Computed values

Co2Hf3Ge4 (010) (C2/m) (6.0 Å thick layer) was studied in PBEsol, where its workfunction equals 4.4 eV.
A Mg_In center in Bi2Te3-type In2Te3 (1 of 14 replaced) was studied in HSE06+D3(BJ), where its near-Fermi-level density of states (DOS, window half-width ≈ 0.4 eV) equals 0.214 states/eV per atom.
An In_Ge center (site 4 of 4) in Sn5Ge7 (P-4m2) (1 of 14 replaced) was studied in HSE06, where its substitutional energy equals 0.5 eV.
A neutral Ba-on-In antisite (next to 2 Ag and 3 In) in BaAgIn6 (P4/mmm) (32-atom cell) was studied in r²SCAN, where its near-Fermi-level density of states (DOS, window half-width ≈ 0.4 eV) equals 0.335 states/eV per atom.
A Sn_As center (site 2 of 4) in Ga6AlAs4Sb3 (P1) (1 of 8 replaced) was studied in PBEsol, where its substitutional energy equals 1.1 eV.
A Pb_Bi center in BiTeO3I (P2_1/c) (1 of 4 replaced) was studied in SCAN+rVV10, where its net spin magnetization integrated over the cell equals 1 μ_B and its largest on-site spin moment equals 0.250 μ_B.
A (100) film of Y5P4S (about 9 Å thick ({310} on the underlying cubic axes), with La for the outermost Y) was studied in HSE06, where its workfunction equals 2.7 eV.
In4GaAs3Sb2 (010) (Cm) (6.6 Å thick layer) was studied in PBEsol+D3(BJ), where its ionization potential equals 4.8 eV.
Within LDA, PdAl3 (100) (Pnma) (16.8 Å thick layer) (remark: doubtful: it includes the strain energy of another functional's geometry) is found to have a surface energy per unit area of 1.7 J/m2.
AlInB4N2Sb4 (Cm) was studied in MACE-MPA-0 (machine-learned potential), where its arithmetic mean of the Voigt and Reuss shear moduli equals 31.80 GPa, its polycrystalline Young's modulus (Hill) equals 83.26 GPa, its maximum phonon frequency at Γ (simulation cell) equals 660.7 cm^-1, its formation energy referenced to the P3m1 phases of AlB2NSb2 and InB2NSb2 equals -5.894 meV/atom, its VRH Poisson's ratio equals 0.309 and its polycrystalline longitudinal sound velocity equals 4.560 km/s.
Within mBEEF, La substituting for Sr in SrYGa4 (I-4m2) (1 in 5) (remark: doubtful: it includes the strain energy of another functional's geometry) is found to have a substitutional energy of -0.9 eV.
Within r²SCAN, Ca3NiMnO6 (R-3c) (remark: not the ground state) is found to have a magnetic moment per atom of 0.5 Bohr magnetons per atom.